At the r2SCAN-D4//ωB97X-D3(BJ) level, the gas-phase dissociation ScEtCl2 → ScCl2 + C2H5 (remark: not checked against measurements) shows a bond dissociation energy at 0 K of 2.82 eV.

According to ωB97M-V//ωB97X-D3(BJ), the gas-phase dissociation Si(CH2Ph)Cl3 → Si(CH2Ph)Cl2 + Cl (remark: not checked against measurements) has a bond dissociation energy at 0 K of 4.87 eV.

At the PBE0-D3(BJ)//ωB97X-D3(BJ) level, the gas-phase dissociation PtCl3 → PtCl2 + Cl (remark: not checked against measurements) shows a bond dissociation energy at 0 K of 1.92 eV.

At the ωB97M-V//ωB97X-D3(BJ) level, the dissociation of AsS₂ into AsS and S in the gas phase (remark: not checked against measurements) shows a bond dissociation energy at 0 K of 2.51 eV.

According to ωB97M-V//ωB97X-D3(BJ), the gas-phase dissociation AlF3(NCMe) → AlF3 + MeCN (NCMe: acetonitrile) (remark: not checked against measurements) has a bond dissociation energy at 0 K of 1.33 eV.

At the ωB97M-V//ωB97X-D3(BJ) level, the gas-phase dissociation GaMe(OMe) → GaMe + OCH3 (remark: not checked against measurements) shows a bond dissociation energy at 0 K of 2.20 eV.

According to r2SCAN-D4//ωB97X-D3(BJ), the dissociation of RuF₂(OH) into RuF(OH) and F in the gas phase (remark: not checked against measurements) has a bond dissociation energy at 0 K of 3.84 eV.

According to CCSD(T)//ωB97X-D3(BJ), the gas-phase dissociation MoCpCl → MoCl + Cp (remark: not checked against measurements) has a bond dissociation energy at 0 K of 4.04 eV.